According to WC, Lu3InO4F4 in P1 (remark: doubtful: it includes the strain energy of another functional's geometry) has a mixing enthalpy with respect to P21/c InOF and P21/c LuOF of 12.80 meV per atom.